Computed values

| Compound | System | Theory | Shortest Sr–C bond length (central atom to ligand) [Å] | Longest Sr–C distance from the central atom to a ligand [Å] | Centroid–Sr–centroid angle of the Cp rings [degrees] |
|---|---|---|---|---|---|
| gaseous SrCp2⁺ | doublet, cation of: bis(cyclopentadienyl)strontium | ωB97X-D3(BJ) | 2.688 | 2.938 | 114 |